First-principles data

- Ti4Au3N2 (P63/mmc): r2SCAN modulus of rigidity (G) 65 GPa, Young's modulus 174 GPa
- In<sub>18</sub>N<sub>20</sub>W (#11): r2SCAN density ρ 6.81 g cm⁻³, energy above the lowest-energy combination of other phases 30 meV atom⁻¹, atomization energy per atom 3.87 eV per atom
- AlAsS<sub>4</sub> (#112): r2SCAN density ρ 2.40 g cm⁻³, energy above the lowest-energy combination of other phases 67 meV atom⁻¹, atomization energy per atom 3.57 eV per atom
- Al<sub>2</sub>Sb<sub>2</sub>Te<sub>3</sub>Zn<sub>3</sub> (#5): r2SCAN+rVV10 bulk elastic modulus 52 GPa